DFT results

According to r2SCAN, the neutral Be_Zn defect in MgBeZn2O4 (magnesium beryllium zinc oxide) (space group I-42m, no. 121) (simulation box of 40 atoms) has a mean outward displacement of first-shell atoms from the defect site of -0.244 angstrom and a maximum atomic displacement in the host lattice of 0.249 angstrom.